First-principles data

## interface model of orthorhombic Hf0.5Zr0.5O2(100) on a-SiO2, interstitial H (charge +1; 3.9 Å into the orthorhombic Hf0.5Zr0.5O2 from the interface; nearest its centre are H at 0.0 Å, O at 1.0 Å and O at 2.1 Å) in a stack
PBEsol on HSE06 geometries results
remark: atoms' shifts narrowly missed their lab check; one small model of the interface; the alloy is an ordered stand-in
defect-induced O 1s BE shift in the initial-state approximation (one atom, 1.0 Å from the defect center): 1.64 eV
defect-induced O 1s BE shift in the initial-state approximation (one atom, 2.1 Å from the defect center): 0.26 eV
defect-induced O 1s BE shift in the initial-state approximation (one atom, 2.3 Å from the defect center): 0.17 eV
defect-induced O 1s BE shift in the initial-state approximation (one atom, 2.4 Å from the defect center): 0.22 eV
defect-induced Zr 3d BE shift in the initial-state approximation (one atom, 2.5 Å from the defect center): 0.17 eV
defect-induced O 1s BE shift in the initial-state approximation (one atom, 2.5 Å from the defect center): 0.13 eV